{"formula": "V_O+H complex in a-InTaO with In:Ta = 5:1", "case": "no. of sampled sites that can trap electrons: 6, Fermi level position: CBM", "xc": "HSE06 (relaxed in HSE06)", "remark": "a learned potential made the glass; not checked against measurements; single trapped electrons weren't searched, and may be lower in hybrids", "share of sites whose stable charge is +1 [%]": 100}
{"formula": "V_O+H complex in a-InWO with In:W = 5:1", "case": "no. of sampled sites that can trap electrons: 12, Fermi level position: CBM", "xc": "HISS", "remark": "a learned potential made the glass; not checked against measurements; single trapped electrons weren't searched, and may be lower in hybrids", "share of sites whose stable charge is +1 [%]": 75, "share of sites whose stable charge is -1 [%]": 25}
{"formula": "interstitial hydrogen in amorphous indium silicon zinc oxide (In:Si:Zn = 3:1:2)", "case": "no. of sampled sites that can trap electrons: 18, Fermi level position: CBM", "xc": "HISS", "remark": "a learned potential made the glass; not checked against measurements", "share of sites whose stable charge is +1 [%]": 83, "share of sites whose stable charge is -1 [%]": 17}
{"formula": "interstitial H in amorphous In-W oxide (In:W = 14:1)", "case": "18 sampled sites that can trap electrons, Fermi level at the conduction band minimum", "xc": "DD-PBE0", "remark": "a learned potential made the glass; not checked against measurements; single trapped electrons weren't searched, and may be lower in hybrids", "share of sites whose stable charge is +1 [%]": 100}